Simulation summary

Task: estimate the DFT (r2SCAN) result for Sn3Ni2Ca3 (space group Cmcm, No. 63).
Answer: (ρλ)_max (worst transport axis) 26.1 ×10⁻¹⁶ Ω m²

Task: estimate the DFT (r2SCAN) result for Zn3Rh4Ni (space group Pmmm, No. 47).
Answer: (ρλ)_max (worst transport axis) 33.0 ×10⁻¹⁶ Ω m²

Q: What does DFT (r2SCAN) give for RhMgGe2 (space group Cmcm, No. 63)?
A: The (ρλ)_max (worst transport axis) is 22.1 ×10⁻¹⁶ Ω m².

Task: estimate the DFT (r2SCAN) result for Ta2VPt (space group P42/mmc).
Answer: (ρλ)_max (worst transport axis) 23.7 ×10⁻¹⁶ Ω m²

Task: estimate the DFT (r2SCAN) result for PtRhNiW (space group I-4m2, No. 119).
Answer: (ρλ)_max (worst transport axis) 11.3 ×10⁻¹⁶ Ω m²

Q: What does DFT (r2SCAN) give for CuAu2Ga2 (space group Cmc21)?
A: The (ρλ)_max (worst transport axis) is 27.4 ×10⁻¹⁶ Ω m².

Task: estimate the DFT (r2SCAN) result for In3Sr (space group Cmcm, No. 63).
Answer: (ρλ)_max (worst transport axis) 26.9 ×10⁻¹⁶ Ω m²

Q: What does DFT (r2SCAN) give for La3Ni2Zn (space group P21/c)?
A: The (ρλ)_max (worst transport axis) is 35.5 ×10⁻¹⁶ Ω m².

Task: estimate the DFT (r2SCAN) result for CoFe2CrP2 (space group Pmc2_1, No. 26).
Answer: (ρλ)_max (worst transport axis) 106 ×10⁻¹⁶ Ω m²

Task: estimate the r²SCAN+rVV10 result for TiSb3S8 (space group R-3m, No. 166).
Answer: (ρλ)_max (worst transport axis) 208 ×10⁻¹⁶ Ω m²

Task: estimate the DFT (r2SCAN) result for Ca5CuIn4 (space group P4/mmm).
Answer: (ρλ)_max (worst transport axis) 16.3 ×10⁻¹⁶ Ω m²

Task: estimate the DFT (r2SCAN) result for Ni12Co5Fe (space group Cmmm, No. 65).
Answer: (ρλ)_max (worst transport axis) 10.3 ×10⁻¹⁶ Ω m² and charge-current spin polarization Pj 69 %

Q: What does DFT (r2SCAN) give for Pd2NbIn (space group P4/mmm)?
A: The (ρλ)_max (worst transport axis) is 10.2 ×10⁻¹⁶ Ω m².

Q: What does DFT (r2SCAN) give for Al4Rh2Sc5 (space group Pbam, No. 55)?
A: The (ρλ)_max (worst transport axis) is 34.9 ×10⁻¹⁶ Ω m².

Q: What does DFT (r2SCAN) give for Co3FeY2 (space group P6_3/mmc, No. 194)?
A: The (ρλ)_max (worst transport axis) is 17.7 ×10⁻¹⁶ Ω m² and the charge-current spin polarization Pj is 33 %.

Q: What does DFT (r2SCAN) give for V2TiC3 (space group C2/m, No. 12)?
A: The (ρλ)_max (worst transport axis) is 11.7 ×10⁻¹⁶ Ω m².